Q: What does r2SCAN+rVV10 and r2SCAN give for tetragonal MgZnSn$_{2}$As$_{4}$ [I-4, #82] (remark: signs depend on the cell's orientation)?
A: The piezoelectric strain coefficient d$_{14}$ is 0.6 pC/N, the piezoelectric strain coefficient d$_{15}$ is 0.4 pC/N, the piezoelectric strain coefficient d$_{31}$ is 0.0 pC/N and the piezoelectric strain coefficient d$_{36}$ is -0.6 pC/N.

Q: What does r2SCAN meta-GGA give for hexagonal Y$_{3}$WO$_{6}$(BO$_{3}$) [P6$_{3}$, #173] (remark: signs depend on the cell's orientation)?
A: The piezoelectric strain coefficient d$_{14}$ is -4.9 pC/N, the piezoelectric strain coefficient d$_{15}$ is 11.0 pC/N, the piezoelectric strain coefficient d$_{31}$ is 0.4 pC/N and the piezoelectric strain coefficient d$_{33}$ is 1.3 pC/N.

Task: estimate the r2SCAN meta-GGA result for beta-GaO(OH) [Pmn21] (remark: signs depend on the cell's orientation).
Answer: piezoelectric strain coefficient d$_{15}$ -4.8 pC/N, piezoelectric strain coefficient d$_{24}$ 8.5 pC/N, piezoelectric strain coefficient d$_{31}$ -3.6 pC/N, piezoelectric strain coefficient d$_{32}$ 4.4 pC/N and piezoelectric strain coefficient d$_{33}$ 7.8 pC/N

Task: estimate the r2SCAN meta-GGA result for cubic AgSc$_{5}$S$_{8}$ [F-43m, #216] (remark: signs depend on the cell's orientation).
Answer: piezoelectric strain coefficient d$_{14}$ -2.7 pC/N

Task: estimate the r2SCAN+rVV10 and r2SCAN result for triclinic CaAs$_{2}$S$_{4}$ [P1, #1] (remark: signs depend on the cell's orientation).
Answer: piezoelectric strain coefficient d$_{11}$ 4.3 pC/N, piezoelectric strain coefficient d$_{12}$ 0.1 pC/N, piezoelectric strain coefficient d$_{13}$ -0.5 pC/N, piezoelectric strain coefficient d$_{14}$ 14.9 pC/N, piezoelectric strain coefficient d$_{15}$ 6.4 pC/N and piezoelectric strain coefficient d$_{16}$ -16.2 pC/N

Q: What does r2SCAN and PBEsol+U give for monoclinic Cu$_{4}$FeGe$_{2}$S$_{7}$ [C2, #5] (remark: signs depend on the cell's orientation)?
A: The piezoelectric strain coefficient d$_{34}$ is 0.7 pC/N and the piezoelectric strain coefficient d$_{36}$ is 0.6 pC/N.

Q: What does r2SCAN meta-GGA give for hexagonal YGaO3 [P63cm] (remark: signs depend on the cell's orientation)?
A: The piezoelectric strain coefficient d$_{15}$ is 0.6 pC/N, the piezoelectric strain coefficient d$_{31}$ is -0.3 pC/N and the piezoelectric strain coefficient d$_{33}$ is 0.5 pC/N.

Q: What does r2SCAN+rVV10 and r2SCAN give for AsP5 [Cm] (remark: signs depend on the cell's orientation)?
A: The piezoelectric strain coefficient d$_{11}$ is 2.8 pC/N, the piezoelectric strain coefficient d$_{12}$ is -0.7 pC/N, the piezoelectric strain coefficient d$_{13}$ is 0.6 pC/N, the piezoelectric strain coefficient d$_{15}$ is -1.8 pC/N, the piezoelectric strain coefficient d$_{24}$ is 0.3 pC/N and the piezoelectric strain coefficient d$_{26}$ is 2.5 pC/N.

Q: What does r2SCAN meta-GGA give for tetragonal Ba$_{2}$HfTiN$_{4}$ [P4mm, #99] (remark: signs depend on the cell's orientation)?
A: The piezoelectric strain coefficient d$_{15}$ is 0.4 pC/N, the piezoelectric strain coefficient d$_{31}$ is 4.8 pC/N and the piezoelectric strain coefficient d$_{33}$ is -11.8 pC/N.

Task: estimate the r2SCAN and HSE06 result for CaMnOSe [Cmc21] (remark: signs depend on the cell's orientation).
Answer: piezoelectric strain coefficient d$_{15}$ -10.6 pC/N, piezoelectric strain coefficient d$_{24}$ -14.5 pC/N, piezoelectric strain coefficient d$_{31}$ -0.4 pC/N, piezoelectric strain coefficient d$_{32}$ -3.5 pC/N and piezoelectric strain coefficient d$_{33}$ 2.4 pC/N

Task: estimate the r2SCAN+U and HSE06 result for monoclinic TiVO$_{4}$ [Cm, #8] (remark: signs depend on the cell's orientation).
Answer: piezoelectric strain coefficient d$_{11}$ 2.4 pC/N, piezoelectric strain coefficient d$_{12}$ -1.7 pC/N, piezoelectric strain coefficient d$_{13}$ -0.8 pC/N, piezoelectric strain coefficient d$_{15}$ -0.9 pC/N, piezoelectric strain coefficient d$_{24}$ -5.7 pC/N and piezoelectric strain coefficient d$_{26}$ -17.9 pC/N

Task: estimate the r2SCAN meta-GGA result for Zn2SiO4 [I-42m] (remark: signs depend on the cell's orientation).
Answer: piezoelectric strain coefficient d$_{14}$ 7.5 pC/N and piezoelectric strain coefficient d$_{36}$ 11.9 pC/N

Task: estimate the PBEsol+U result for triclinic MnFeTi$_{2}$O$_{6}$ [P1, #1] (remark: signs depend on the cell's orientation).
Answer: piezoelectric strain coefficient d$_{11}$ -0.7 pC/N, piezoelectric strain coefficient d$_{12}$ 0.0 pC/N, piezoelectric strain coefficient d$_{13}$ 0.0 pC/N, piezoelectric strain coefficient d$_{14}$ 2.5 pC/N, piezoelectric strain coefficient d$_{15}$ -1.5 pC/N and piezoelectric strain coefficient d$_{16}$ 1.0 pC/N

Q: What does r2SCAN meta-GGA give for GaO [Imm2] (remark: signs depend on the cell's orientation)?
A: The piezoelectric strain coefficient d$_{15}$ is -1.1 pC/N, the piezoelectric strain coefficient d$_{24}$ is -1.0 pC/N, the piezoelectric strain coefficient d$_{31}$ is -1.1 pC/N, the piezoelectric strain coefficient d$_{32}$ is 3.1 pC/N and the piezoelectric strain coefficient d$_{33}$ is 7.4 pC/N.

Task: estimate the r2SCAN meta-GGA result for triclinic BGGS (BaGa$_{2}$GeS$_{6}$) [P1, #1] (remark: signs depend on the cell's orientation).
Answer: piezoelectric strain coefficient d$_{31}$ -1.2 pC/N, piezoelectric strain coefficient d$_{32}$ -1.3 pC/N, piezoelectric strain coefficient d$_{33}$ 7.5 pC/N, piezoelectric strain coefficient d$_{34}$ 13.4 pC/N, piezoelectric strain coefficient d$_{35}$ -7.3 pC/N and piezoelectric strain coefficient d$_{36}$ 8.8 pC/N

Task: estimate the r2SCAN meta-GGA result for monoclinic ZrAsO$_{4}$ [Cm, #8] (remark: signs depend on the cell's orientation).
Answer: piezoelectric strain coefficient d$_{31}$ 1.8 pC/N, piezoelectric strain coefficient d$_{32}$ -1.6 pC/N, piezoelectric strain coefficient d$_{33}$ 0.2 pC/N and piezoelectric strain coefficient d$_{35}$ 4.8 pC/N